Within PBEsol on HSE06 geometries, a zirconium–zirconium defect pair (Zr_Al–Zr_Al) in AlN (charge -1, spin 1/2, about Cs symmetry, nucleus: Zr with 5 N at 2.11 to 2.62 Å, part of the defect and with the most spin) (remark: hardly checked against measurements for such a metal; the orbital term is left out, and may be large; the isotropic part lacks core polarization) is found to have an axial ⁹¹Zr hyperfine coupling b (A∥ = a + 2b) of 9.26 MHz.
Within HSE06, chromium substituting for zirconium (Cr_Zr) in monoclinic ZrO2 (charge 0, spin 1, about C1 symmetry, nucleus: Zr with 7 O at 2.06 to 2.28 Å, 3.27 Å from the atom with the most spin) (remark: hardly checked against measurements for such a metal; the isotropic part lacks core polarization) is found to have an axial ⁹¹Zr hyperfine coupling b (A∥ = a + 2b) of -0.55 MHz.
A tungsten–vacancy defect pair (W_Hf–Vac_Hf) in ordered Hf0.5Zr0.5O2 (Pc) (polar orthorhombic phase, Hf and Zr in alternate (001) planes, charge -3, spin 1/2, about C1 symmetry, nucleus: Zr with 7 O at 1.94 to 2.46 Å, 3.87 Å from the atom with the most spin) was studied in DD-PBE0 on HSE06 geometries (remark: hardly checked against measurements for such a metal; the isotropic part lacks core polarization), where its axial ⁹¹Zr hyperfine coupling b (A∥ = a + 2b) equals -0.64 MHz.